First-principles data

With r²SCAN+D3(BJ)-ATM, we obtain for a neutral hydrogen interstitial in MgY3Sc3Se8 (R-3m, No. 166) (30-atom supercell, elemental reference states) a formation enthalpy of 0.26 eV.
Calculations on InAlGa3Sb5 (Cm, No. 8) with evGW0@r²SCAN (remark: doubtful) yield an imaginary refractive index (589 nm) of 0.438.
With r²SCAN, we obtain for the (001) CoPt surface (P4/nmm, No. 129) (film 7.2 angstroms in thickness) (remark: doubtful) a net magnetic moment μ of 1.17 Bohr magnetons per atom.
Calculations on the (010) Ba2CN2Br2 surface (C2/m, No. 12) (film 6.9 angstroms in thickness) with GGA-PBEsol yield a VBM depth below vacuum of 4.53 eV.